First-principles data

When initially bare tetragonal SrTiO3(001), SrO-ended, after adsorbing 0.8 HBr per nm² (1.21 nm² cell) is calculated with r²SCAN+rVV10 (remark: from a provisional projection), the mean ICOHP of the intact back bonds to Sr, Ti before the modification (surface O bonded to 1 H of the added atoms) is -2.29 eV and the mean ICOHP of the intact back bonds to Sr, Ti after the modification (surface O bonded to 1 H of the added atoms) is -1.36 eV.